Simulation summary

When the (010) surface of CuZn2AlS4 in Pc is calculated with the study of adsorption in HSE06 (starting from r2SCAN's structures), the adsorption energy E_ads of CO calculated with the HSE06 hybrid functional is -0.50 eV.
We ran the study of adsorption in HSE06 (starting from r2SCAN+rVV10's structures) on a (011) slab of K2PaCl6 in P21/c and found that its adsorption energy E_ads of CO calculated with the HSE06 hybrid functional is -0.11 eV.
When a (10-1) slab of Sc3Ge6SbTe12 in P-1 (slab: large) is calculated with the study of adsorption in HSE06 (starting from r2SCAN+rVV10's structures), the adsorption energy E_ads of CO calculated with the HSE06 hybrid functional is -0.55 eV.
We ran the study of adsorption in HSE06 (starting from r2SCAN+rVV10's structures) on a (110) slab of chalcopyrite AgAlTe2 (slab: large) and found that its adsorption energy E_ads of CO calculated with the HSE06 hybrid functional is -0.40 eV.
We ran the study of adsorption in HSE06 (starting from r2SCAN's structures) on the (100) surface of BaYScTe4 in Pnma and found that its adsorption energy E_ads of CO calculated with the HSE06 hybrid functional is -0.55 eV.
We ran the study of adsorption in HSE06 (starting from r2SCAN's structures) on a (001) slab of Ta2Ru8Al7Ge in Amm2 (remark: on one of two sides that nearly tie) and found that its adsorption energy E_ads of CO calculated with the HSE06 hybrid functional is -0.67 eV and its HSE06 adsorption energy of H relative to that of CO is 0.11 eV.
When the (10-1) surface of V2S3 in P21/m is calculated with the study of adsorption in HSE06 (starting from r2SCAN's structures), the adsorption energy E_ads of CO calculated with the HSE06 hybrid functional is -0.63 eV.
We ran the study of adsorption in HSE06 (starting from r2SCAN's structures) on a (110) slab of AgCuTa2O6 in C2/m (slab: large) and found that its adsorption energy E_ads of CO calculated with the HSE06 hybrid functional is -0.27 eV.
We ran the study of adsorption in HSE06 (starting from r2SCAN+rVV10's structures) on a (011) slab of Ag5Hf2F13 in P-1 and found that its adsorption energy E_ads of CO calculated with the HSE06 hybrid functional is -0.72 eV.
When the (001) surface of CuGaSnS4 in I-4 (slab: large) is calculated with the study of adsorption in HSE06 (starting from r2SCAN's structures), the adsorption energy E_ads of CO calculated with the HSE06 hybrid functional is -0.59 eV.
When a (001) slab of Ruddlesden–Popper Ba3Sn2O7 is calculated with the study of adsorption in HSE06 (starting from r2SCAN+rVV10's structures), the adsorption energy E_ads of CO calculated with the HSE06 hybrid functional is -0.11 eV.
We ran the study of adsorption in HSE06 (starting from r2SCAN+rVV10's structures) on a (001) slab of ReBr4 in C2/m and found that its adsorption energy E_ads of CO calculated with the HSE06 hybrid functional is -0.01 eV.
When a (0001) slab of ilmenite-type NiMnO3 (slab: large) is calculated with the study of adsorption in HSE06 (starting from r2SCAN's structures), the adsorption energy E_ads of CO calculated with the HSE06 hybrid functional is -0.34 eV.
When the (001) surface of BaSc2Te4 in P2/m is calculated with the study of adsorption in HSE06 (starting from r2SCAN's structures), the adsorption energy E_ads of CO calculated with the HSE06 hybrid functional is -0.26 eV.
When a (11-20) slab of ZnAlCrS4 in P3m1 is calculated with the study of adsorption in HSE06 (starting from r2SCAN's structures), the adsorption energy E_ads of CO calculated with the HSE06 hybrid functional is -0.93 eV.
We ran the study of adsorption in HSE06 (starting from r2SCAN+rVV10's structures) on the (010) surface of NiWO4 in P2/c (slab: large) and found that its adsorption energy E_ads of CO calculated with the HSE06 hybrid functional is -0.40 eV.
When a (100) slab of half-Heusler ThPtSn (slab: large) is calculated with the study of adsorption in HSE06 (starting from r2SCAN's structures), the adsorption energy E_ads of CO calculated with the HSE06 hybrid functional is -1.12 eV.
We ran the study of adsorption in HSE06 (starting from r2SCAN's structures) on a (010) slab of wurtz-stannite Cu2ZnSiS4 (slab: large) and found that its adsorption energy E_ads of CO calculated with the HSE06 hybrid functional is -0.58 eV.
When a (001) slab of CuInZr2S6 in P-1 (slab: large) is calculated with the study of adsorption in HSE06 (starting from r2SCAN's structures), the adsorption energy E_ads of CO calculated with the HSE06 hybrid functional is -0.84 eV.
When a (001) slab of ReI3 in Pmmn is calculated with the study of adsorption in HSE06 (starting from r2SCAN+rVV10's structures), the adsorption energy E_ads of CO calculated with the HSE06 hybrid functional is -0.01 eV.
When a (110) slab of PdSiSe3 in P4/mnc (slab: large) is calculated with the study of adsorption in HSE06 (starting from r2SCAN+rVV10's structures), the adsorption energy E_ads of CO calculated with the HSE06 hybrid functional is -0.27 eV.
We ran the study of adsorption in HSE06 (starting from r2SCAN+rVV10's structures) on a (102) slab of ZnBeTe2 in I-42d (slab: large) and found that its adsorption energy E_ads of CO calculated with the HSE06 hybrid functional is -0.68 eV.